[r²SCAN] La-Zn compound LaZn in Cmcm: Fermi-level density of states = 0.93 per eV per atom
[r2SCAN+rVV10 shifted to the HSE06 gap] C9H15BN8 in P-1: direct absorption onset at α = 1 μm⁻¹ = 5.92 eV, calculated E_onset − E_g = 0.05 eV, direct absorption onset at α = 10 μm⁻¹ = 5.93 eV, α_dir(589 nm) = 0.00 per μm, limiting efficiency of a 0.5-micrometre-thick solar cell based on the direct absorption spectrum = 0.0 %
[r²SCAN] Ca-Au-In compound Ca2Au4In3 in Cmce: Ca 3d partial density of states at the Fermi level per eV per Ca atom = 0.35, Au 5d partial density of states at the Fermi level per eV per Au atom = 0.074, In 5s partial density of states at the Fermi level per eV per In atom = 0.072, In 5p partial density of states at the Fermi level per eV per In atom = 0.51
[r²SCAN] Sc-Ir-Sn compound ScIr2Sn2 in Pmmn: average Bader volume per Sc atom = 10.3 Å^3, average Bader volume per Ir atom = 23.7 Å^3, average Bader volume per Sn atom = 19.4 Å^3
[r2SCAN+rVV10 shifted to the HSE06 gap] Hg2Cs3Cl2F5 in I4/mmm: refractive index for 589 nm light polarised normal to the c axis = 1.72, refractive index n in the crystallographic c direction at λ = 589 nm = 1.80
[r2SCAN+rVV10] sodium protactinium neptunium selenide (NaPaNpSe4) in Imma: protactinium site moment = 1.01 μ_B, neptunium site moment = 3.71 μ_B
[r²SCAN] neodymium nickel germanide (NdNiGe2) in Cmcm: incompressibility = 106 GPa
[r2SCAN+rVV10] lead uranium fluoride (PbUF7) in P-1: 5f-projected electron count per U site in the occupied bands = 2.4, centre of gravity of the occupied U 5f states with respect to the top of the valence band = -2.49 eV, 2p-projected electron count per F site in the occupied bands = 5.4, centre of gravity of the occupied F 2p states with respect to the top of the valence band = -4.18 eV